Calculated properties

Task: estimate the harmonic transition-state theory on rev-vdW-DF2 result for the surface reaction BHOH_ads → BOH_ads + H_ads on single-crystal Mo(111) (remark: this method missed its lab check on barriers).
Answer: log10(k_f/s⁻¹) at 200 °C 11.1, log10(k_f/s⁻¹) at 300 °C 11.4, log10(k_f/s⁻¹) at 400 °C 11.7 and log10 of the backward rate constant in site⁻¹ s⁻¹ at 300 °C and unit coverages 10.3

Task: estimate the harmonic transition-state theory on RPBE//rev-vdW-DF2 result for the reaction CC(CF3)O* → CF3CO* + C* on Rh(211).
Answer: log10(k_f/s⁻¹) at 200 °C 3.0, log10(k_f/s⁻¹) at 300 °C 4.8, log10(k_f/s⁻¹) at 400 °C 6.1 and log10 of the backward rate constant in site⁻¹ s⁻¹ at 300 °C and unit coverages 2.5

Q: What does harmonic transition-state theory on optB88-vdW//rev-vdW-DF2 give for the elementary step BN* → B* + N* on the Si-terminated (111) surface of C54-TiSi2 (remark: the same calculation in rev-vdW-DF2 missed its lab check on barriers; the surface itself rearranges; the barrier may be too low, as DFT didn't follow the whole path)?
A: The log10(k_f/s⁻¹) at 200 °C is -0.1, the log10(k_f/s⁻¹) at 300 °C is 2.3, the log10(k_f/s⁻¹) at 400 °C is 3.9 and the log10 of the backward rate constant in site⁻¹ s⁻¹ at 300 °C and unit coverages is 0.9.

Q: What does harmonic transition-state theory on rev-vdW-DF2 give for AlCl* + H* → Al* + HCl* on the W(110) surface (remark: this method missed its lab check on barriers)?
A: The log10 of the forward rate constant in s⁻¹ at 200 °C, per site at unit coverages is -10.8, the log10 of the forward rate constant in s⁻¹ at 300 °C, per site at unit coverages is -6.6, the log10 of the forward rate constant in s⁻¹ at 400 °C, per site at unit coverages is -3.6 and the log10 of the backward rate constant in site⁻¹ s⁻¹ at 300 °C and unit coverages is 12.1.

Task: estimate the harmonic transition-state theory on rev-vdW-DF2 result for the reaction CH3C(CH2)C(CH2)(CH3)O* → dmbd* + O* on Ru(10-11) (dmbd: 2,3-dimethylbutadiene) (remark: this method missed its lab check on barriers).
Answer: log10(k_f/s⁻¹) at 200 °C 9.3, log10(k_f/s⁻¹) at 300 °C 10.0, log10(k_f/s⁻¹) at 400 °C 10.5 and log10 of the backward rate constant in site⁻¹ s⁻¹ at 300 °C and unit coverages -0.8

Task: estimate the harmonic transition-state theory on r2SCAN+rVV10//rev-vdW-DF2 result for CCCC_ad → 2 C2_ad on Al/Co-terminated CoAl(110) (remark: the same calculation in rev-vdW-DF2 missed its lab check on barriers; the energy of spin polarization is rev-vdW-DF2's; the slab's lower magnetic state isn't used).
Answer: log10(k_f/s⁻¹) at 200 °C -6.8, log10(k_f/s⁻¹) at 300 °C -3.3 and log10(k_f/s⁻¹) at 400 °C -0.9

Task: estimate the harmonic transition-state theory on r2SCAN+rVV10//rev-vdW-DF2 result for the surface reaction SiCl2I2* → SiCl2I* + I* on the Si-terminated IrSi(011) surface (axes b < a < c) (remark: the same calculation in rev-vdW-DF2 missed its lab check on barriers; DFT didn't follow the whole path).
Answer: log10(k_f/s⁻¹) at 200 °C 11.0, log10(k_f/s⁻¹) at 300 °C 11.3, log10(k_f/s⁻¹) at 400 °C 11.5, log10 of the backward rate constant in site⁻¹ s⁻¹ at 300 °C and unit coverages -6.1 and log10 of the probability of reaction per surface impingement from the gas at 300 °C 0.0

Q: What does harmonic transition-state theory on RPBE//rev-vdW-DF2 give for the splitting of CHNH* into CH* and NH* on the Al3Ta(110) surface with aluminum as the outermost layer?
A: The log10(k_f/s⁻¹) at 200 °C is 2.1, the log10(k_f/s⁻¹) at 300 °C is 3.9, the log10(k_f/s⁻¹) at 400 °C is 5.3 and the log10 of the backward rate constant in site⁻¹ s⁻¹ at 300 °C and unit coverages is -1.1.